Computed values

At the r2SCAN+rVV10 level, the reaction P=O + NH3 → P(NH2)-OH of one molecule with one P=O bond in BPSG dielectric containing three boron and two phosphorus atoms per 14 silicon atoms (represented by Si28B6P4O75) (at one 1.46 Å bond picked for a low product, with the attacked P bonded to 4 O, and the double bond's O to 1 P) (remark: the glass is a bond-switching model) shows a zero-point correction to the transition-state energy (relative to the free gas and the empty glass) of 0.03 eV.
According to PW6B95-D3(BJ)//ωB97X-D3(BJ), the gas-phase conversion of Rh(CH2CHCH2)3 to Rh(CH2CHCH2)2I via protonolysis by HI with release of CH3CHCH2 (remark: the same calculation in ωB97M-V missed its lab check on transition metals' reaction enthalpies) has a reaction enthalpy at 298 K of -90.7 kJ/mol.
According to ωB97M-V/C-PCM//B3LYP-D4, Si–Ge bond cleavage by aqueous HF2⁻ in Si(OSiH3)3-GeH3 (a cluster model of SiGe beneath its native oxide) (plus 3 explicit H2O, etchant conc. 1 M, proceeding associatively) (remark: this method missed its lab check; B3LYP-D4 and ωB97M-V disagree, so the saddle may be misplaced; ωB97M-V's barriers for Ge and SiGe are far above those from measured etch rates) has a Gibbs energy barrier at 25 °C (largest rise from the reactants or any minimum reached first) of 63.5 kJ/mol and a log10 of the Eyring rate per bond in s⁻¹ (25 °C, 1 mol/L of etchant) of 1.7.
At the r2SCAN+rVV10 level, the reaction N-H* + HfCp(NMe2)3 → N-Hf(C5H5)(NMe2)2* + HNMe2 (HfCp(NMe2)3 = (cyclopentadienyl)tris(dimethylamido)hafnium) at a full inhibitor layer of acetic acid (bound by AcOH + NH2* → C2H3O2* + NH3; 4.3 per nm²) on amorphous Si3N4 with surface densities of 4.3 NH2 and 4.3 NH per nm² (1.16 nm² of surface per supercell) (remark: not checked against measurements; a spectator ligand has slipped on or left its metal; its edge-sharing tetrahedra may be unusually reactive; one patch of a glass that a learned potential made; the slab has a lower form) shows a reaction energy (from the separated reactants to the adsorbed products) of 1.19 eV.
According to HSE06 hybrid DFT, B2 ZrOs (DFT-r2SCAN optimised crystal structure) has a ballistic conductance per area (across the (001) plane) of 0.309 ×10¹⁵ S/m², a ballistic conductance per area (across the (110) plane) of 0.314 ×10¹⁵ S/m² and a ballistic conductance per area (across the (111) plane) of 0.317 ×10¹⁵ S/m².
At the LAK on r2SCAN geometries level, an O atom (bonded to 4 In at 2.09 to 2.42 Å) in amorphous 3:2:1 indium-gallium-zinc oxide (quenched sample no. 1, free of defects) (remark: such values missed their lab check; a learned potential made the glass) shows a quadrupole coupling C_Q of ¹⁷O of 2.96 MHz.
According to PBEsol ΔSCF on r2SCAN+rVV10 geometries, a surface Zr atom (bonded to 6 O, and to N of the adsorbate; 1.3 Å below the adsorbate-free surface's top heavy atom) beside intact adsorbed SiMe2(NMe2)2 on hydroxylated (-111) surface of monoclinic ZrO2 with 4.5 bridging OH groups per nm² (areal coverage of 0.75 per square nanometer) (remark: its lab check passed, but had no case like this; its calibration, in a metal, may not carry over; a bond of the surface opens; less sure for a transition metal in a compound) has a core-level Zr 3d5/2 binding energy (from the vacuum level of the adsorbate-free surface, calibrated to one measured line) of 185.96 eV.
At the r2SCAN+rVV10 level, MoCl5 adsorbed on a full inhibitor layer of ethanol (bound by EtOH → C2H5O* + ½ H2; 6.7 per nm²), less one molecule per cell, on bare W(110) (1.48 nm² cell) (remark: not checked against measurements; it binds more strongly between the inhibitors; the adsorbed precursor is ionized, so this holds only at about one per cell; the reference layer relaxed to a lower form) shows a molecular adsorption energy (negative if bound) of -2.43 eV.